Computed values

Q: What does PET-OMat-S (machine-learned potential) give for Co2Ni2SiGe (space group P-6m2)?
A: The elastic constant C44 is 61.43 GPa.